First-principles data

crystal, symmetry, system, observed, theory, remark, result
orthorhombic Zn₂BaO₃, No. 71, -, -, "HSE06, with r²SCAN's spin-orbit correction", -, calculated bandgap of the photodiode absorber 3.16 eV
monoclinic ZrMg₂O₄, No. 12, -, -, DFT-r2SCAN, -, compression modulus 140 GPa
trigonal iron thiogallate, -, -, -, Boltzmann equation in r²SCAN+rVV10, without scattering by spins, "ratio of the largest to the smallest principal lattice thermal conductivity at room temperature in r2SCAN with van der Waals interactions 5.83; lowest directional κ_L at room temperature (r2SCAN, phonon BTE) 1.93 W/mK; direction-averaged lattice contribution to the thermal conductivity at room temperature from Boltzmann transport theory at the r2SCAN level 8.13 W/mK"
PbFCl-type neodymium oxychloride, -, -, -, DFT-r2SCAN, -, compression modulus 84 GPa
tetragonal Ga₆TiLi, No. 123, -, -, DFT-r2SCAN, -, cell volume per atom 15.9 Å³ per atom
InTeCl, P21/c, -, -, r²SCAN+rVV10, -, shear modulus G 11 GPa; elastic modulus 27 GPa
monoclinic PtTeICl, No. 11, -, -, rev-vdW-DF2, -, magnetic moment 0.00 Bohr magnetons per atom
monoclinic HfYF₇, No. 4, "gap: own, wavelength: 589, thickness: 500", -, "r²SCAN with independent particles and r²SCAN0's gap, at long wavelengths", -, long-wavelength refractive index (IPA) 1.44; long-wavelength birefringence in the independent-particle approximation 0.012
defect chalcopyrite HgIn2Te4, I-4, -, "HgIn2Te4 (defect stannite, I-42m): electronic permittivity = 8.53 (single crystal, along c, 300 K, infrared reflectivity)", DFT-r2SCAN, -, high-frequency dielectric constant ε_∞ (r2SCAN) 9.71
orthorhombic Hf₃GeC, No. 63, -, -, DFT-r2SCAN, -, shear modulus G 103 GPa; elastic modulus 257 GPa
La3Os, Pnma, -, -, r²SCAN with the coupling to phonons, -, electronic specific heat coefficient γ calculated with r2SCAN 24.57 mJ/(mol K²)
Cr3Rh7, C2/m, (100) surface, -, DFT-r2SCAN, -, electron work function 4.30 eV
(201) orthorhombic AlYGeO₅ surface, No. 55, -, -, DFT-r2SCAN, -, surface energy γ 1.34 J/m2
trigonal ZnSnN₂ (zinc tin nitride), No. 156, -, -, DFT-r2SCAN, -, heat of formation 0.04 eV per atom
CaTi2O4, Cmcm, -, -, DFT-r2SCAN, -, magnetic moment 0.00 Bohr magnetons per atom
tetragonal AuRh₂Zr, No. 123, -, -, DFT-r2SCAN, -, calculated band gap 0.00 eV
cubic La₂Zr₂O₇ (lanthanum zirconate), No. 227, -, -, DFT-HSE06, -, magnetic moment 0.00 Bohr magnetons per atom
(11-20) trigonal Zn₃MgY₂ surface, No. 164, -, -, DFT-r2SCAN, -, electron work function 3.75 eV
MgZnSi2P4, I-4, -, -, "r²SCAN, under hydrostatic pressure", -, bulk modulus B under hydrostatic conditions 86 GPa
ThRu, Cmcm, -, -, DFT-r2SCAN, -, cell volume per atom 22.3 Å³ per atom
(102) monoclinic Ta₄Y₁₀O₂₅ surface, No. 6, -, -, r²SCAN+rVV10, may be polar, surface energy γ 1.80 J/m2
CuAu-ordered AlInAs₂, -, -, -, DFT-HSE06, -, calculated band gap 1.53 eV
orthorhombic Al₉Rh₃Nd₂, No. 63, -, -, DFT-r2SCAN, -, heat of formation -0.87 eV per atom
(110) cubic IrOsSc₂ surface, No. 225, -, -, DFT-r2SCAN, -, electron work function 4.21 eV